DFT results

| compound | case | functional | remark | common logarithm of the barrier-crossing frequency per free site, in s⁻¹, from the gas at 1 Torr and 400 °C | common logarithm of the barrier-crossing frequency per free site, in s⁻¹, from the gas at 1 Torr and 600 °C | common logarithm of the barrier-crossing frequency per free site, in s⁻¹, from the gas at 1 Torr and 800 °C | common logarithm of the barrier-crossing frequency per free site, in s⁻¹, from the gas at 1 Torr and 1000 °C | log10 k_ads→TS (k in s⁻¹) at 400 °C | log10 k_ads→TS (k in s⁻¹) at 600 °C |
|---|---|---|---|---|---|---|---|---|---|
| stepped Si(001)-2x1:H surface, SB steps, no rebonding at the edge | reaction SiCl2(g) + H* → SiHCl2* (insertion in a surface bond) at a surface Si atom at a step's edge, 4.73 nm² cell | transition-state theory on r²SCAN+rVV10 | not checked against measurements | 0.4 | 0.6 | 0.7 | 0.9 | 8.0 | 8.9 |
| H-passivated Si0.5Ge0.5(001)-2×1, except at the reaction site, pseudomorphic to Si with −2.0% in-plane strain | reaction SiH2Cl2(g) → SiH2Cl* + Cl* (dissociative adsorption) at the two atoms of one dimer (bare Ge and bare Ge), 2.36 nm² cell | transition-state theory on rev-vdW-DF2//r²SCAN+rVV10 | r2SCAN+rVV10 missed its lab check on barriers; one random arrangement of the alloy | -0.1 | 0.3 | 0.6 | 0.8 | 8.0 | 8.8 |